DFT results

- HgPbAg$_2$Br$_6$ (space group R3): hybrid DFT (HSE06) computed band-gap energy 2.36 eV
- Pb$_2$Ca$_3$SrTe$_6$ (space group C2/m): r²SCAN+rVV10 mean Bader effective charge Q$_B$ of Sr 1.47 e, mean Bader effective charge Q$_B$ of Ca 1.47 e, mean Bader effective charge Q$_B$ of Pb 0.83 e, mean Bader effective charge Q$_B$ of Te -1.26 e